At the r2SCAN+rVV10 level, a Sr₃Sn₂O₇(100) [Cmcm]/PbZrO₃(001) [Pbam] stack shows a work of interfacial separation of 2.76 J/m^2, a shortest interatomic distance across the interface of 2.07 Å and an interfacial dipole shift of -1.12 eV. According to r2SCAN+rVV10 with HSE06 band edges, P42/mnm MoO2(100) on Fm-3m Li2Te(110) (remark: this method failed a lab check: a barrier's change between two metals on one substrate) has a barrier height ΦBn of 1.97 eV and a barrier height ΦBp of 0.95 eV. At the DFT (r2SCAN) level, crystalline Zr₃WN₄/ZrO₂, with 7 interfacial O atoms per nm² (remark: a learned potential made the glass) shows a separated-electrode WF of 4.911 eV. According to r2SCAN+rVV10, P63/mmc Mo2GaC(0001) on Cc Cu2GeSe3(010) has a shortest interatomic distance across the interface of 2.50 Å and an interfacial dipole shift of 0.18 eV. At the r2SCAN+rVV10 level, Hf(0001) on Ti-ended Ti3AlC2(0001) (312 MAX structure) shows a work of separation (WoS) of 4.17 J/m^2, a W_adh (upper limit 2 × metal surface energy) of 4.17 J/m^2 and a film–substrate separation of 2.68 Å. At the r2SCAN with HSE06 band edges level, the HfZn₂/AlGaN₂(0001) interface (remark: this method failed its lab check) shows a barrier height ΦBn of 1.27 eV and a barrier height ΦBp of 2.92 eV. At the r2SCAN with HSE06 band edges level, CoRh on amorphous ZrO2 (remark: a learned potential made the glass; doubtful) shows a barrier height ΦBp of 3.233 eV. According to DFT (r2SCAN), the Mo₂S₃/AlGaN₂(0001) interface has an interfacial energy γ of 1.70 J/m^2.